First-principles data

Q: What does transition-state theory on optB88-vdW//r²SCAN+rVV10 give for the reaction AlHMe2 → AlC2H6* + H* (AlHMe2 = hydridodimethylaluminium) at a full inhibitor layer of (dimethylamino)trimethylsilane (bound by SiMe3(NMe2) + H* → SiC3H9* + C2H7N; 2.8 per nm²), less one molecule per cell, on amorphous SiO2 with 4.1 OH per 100 Å² of surface (supercell area 1.45 nm², p_gas = 10 Pa) (remark: not checked against measurements; one patch of a glass that a learned potential made; the slab has a lower form; with estimated vibrations)?
A: The log k (base 10, k in s⁻¹) for the surface reaction from the adsorbed state at 250 °C is 6.3.

Q: What does transition-state theory on optB88-vdW//r²SCAN+rVV10 give for bis(ethylcyclopentadienyl)ruthenium adsorbed on a full inhibitor layer of butylsilane (bound by SiH3(nBu) → SiC4H11* + ½ H2; 5.6 per nm²) on clean TiN(100) (lateral cell area: 1.78 nm²) (remark: not checked against measurements; with estimated vibrations)?
A: The lg(k_des/s⁻¹), molecular desorption, T = 150 °C is 12.0.

Task: estimate the r²SCAN+rVV10 result for the reaction O-H* + HfCl4 → O-HfCl3* + HCl at a full inhibitor layer of pinacolborane (bound by HBpin + H* → BC6H12O2* + H2; 3.3 per nm²), less one molecule per cell, on amorphous HfO2 with 6.7 OH per 100 Å² of surface (lateral cell area: 1.19 nm²) (remark: not checked against measurements; one patch of a glass that a learned potential made; the top may be a constrained point on the way into the layer).
Answer: transition-state energy relative to the separated reactants -0.58 eV and increase in TS energy caused by the inhibitor, relative to the uninhibited surface, each at its best site 1.06 eV

Task: estimate the transition-state theory on optB88-vdW//r²SCAN+rVV10 result for the reaction Al(iBu)3 → Al(iBu)2* + iBu* (Al(iBu)3 = triisobutylaluminium) at a full inhibitor layer of aniline (bound by aniline → C6H6N* + ½ H2; 2.7 per nm²) on clean (110) surface of tungsten (supercell area 1.48 nm², p_gas = 10 Pa) (remark: not checked against measurements; an unconfirmed saddle; the product can fall back, so it assumes a further step that takes 1 s; with estimated vibrations).
Answer: log₁₀ of the net reaction rate per surface site (s⁻¹) at 150 °C, side reactions ignored -34.7, log₁₀ of the net reaction rate per surface site (s⁻¹) at 250 °C, side reactions ignored -28.9 and log₁₀ of the net reaction rate per surface site (s⁻¹) at 350 °C, side reactions ignored -26.8

Task: estimate the r²SCAN+rVV10 result for the reaction Ru(EtCp)2 → C14H17Ru* + H* (by C-H scission; Ru(EtCp)2 = bis(ethylcyclopentadienyl)ruthenium) at a full inhibitor layer of butyl(dimethylamino)dimethylsilane (bound by SiMe2(nBu)(NMe2) → SiC8H20N* + ½ H2; 1.3 per nm²) on bare Cu(111) (1.48 nm² cell) (remark: an unconfirmed saddle).
Answer: QTAIM charge of the reacting Cu atom at the transition state 0.15 e, QTAIM charge of the reacting C atom at the transition state -0.29 e and QTAIM charge of the reacting H atom at the transition state -0.06 e

Q: What does transition-state theory on r²SCAN+rVV10 give for the reaction C11H19O2* + H2 → Hthd + H* at a full inhibitor layer of 2,2,6,6-tetramethyl-3,5-heptanedione (enol) (bound by Hthd → C11H19O2* + ½ H2; 1.9 per nm²) on clean (0001) surface of ruthenium (supercell area 1.57 nm², p_gas = 10 Pa) (remark: this method missed its lab check on layers' densities and losses)?
A: The −k_B d ln k_des/d(1/T) of the gaseous product at 250 °C is 1.81 eV, the log10 of the frequency factor for desorption of the gaseous product in s⁻¹ at 250 °C is 21.8 and the common logarithm of k_des in s⁻¹ for the volatile product at 250 °C is 4.3.

Q: What does r²SCAN+rVV10 give for H2 adsorbed on a full inhibitor layer of butanoic acid (bound by nPrCOOH → C4H7O* + O* + ½ H2; 3.9 per nm²) on bare Mo(110) (1.54 nm² cell) (remark: this method missed its lab check on layers' densities and losses)?
A: The adsorption energy for molecular (undissociated) adsorption, negative if favorable is -0.06 eV.

Task: estimate the r²SCAN+rVV10 result for the reaction O-[C3H9Si]* + HfCl4 → O-HfCl3* + [C3H9Si]Cl at a full inhibitor layer of (dimethylamino)trimethylsilane (bound by SiMe3(NMe2) + H* → SiC3H9* + C2H7N; 3.4 per nm²), less one molecule per cell, on OH/H-terminated Si(100)-(2×1) (one of each per dimer, all OH on the same side of the dimer row) (lateral cell area: 1.18 nm²).
Answer: Si–Cl distance of the forming or breaking bond in the activated complex 2.49 Å, Hf–O distance of the forming or breaking bond in the activated complex 2.44 Å, Si–O distance of the forming or breaking bond in the activated complex 2.03 Å and Hf–Cl distance of the forming or breaking bond in the activated complex 2.57 Å